Simulation summary

Within SCAN, cubic platinum diselenide in Pa$\bar{3}$, #205 is found to have a near-Fermi-level density of states (DOS, window half-width ≈ 0.4 eV) of 0.576 states/eV per atom. cubic Na$_{2}$PdAgF$_{6}$ in Fm$\bar{3}$m, #225 was studied in PBEsol, where its atomic volume equals 15 Å³/atom.